ωB97X-D3(BJ) gives the gas-phase reaction MoO2Br2 + Si(OOH)(OSiH3)3 → MoO(OOSi(OSiH3)3)(OH)Br2 (second reactant: a molecular model of a hydroperoxide; surface modeled: silica) (remark: the new group bends back onto the metal, which a surface may not allow) a ZPE contribution to the enthalpy of reaction of 6.3 kJ mol⁻¹.